First-principles data

bare W(110), reaction Mo(NMe2)4 → C8H23MoN4* + H* (by C-H scission; Mo(NMe2)4 = tetrakis(dimethylamido)molybdenum) at a full inhibitor layer of acetylacetone (enol) (bound by Hacac → C5H7O2* + ½ H2; 2.7 per nm²), 1.48 nm² cell, gas at 10 Pa
functional: transition-state theory on optB88-vdW//r2SCAN+rVV10
remark: not checked against measurements; a product has no bond to the surface, and might desorb; with estimated vibrations
log10 of the backward rate constant (s⁻¹) at 250 °C: 0.2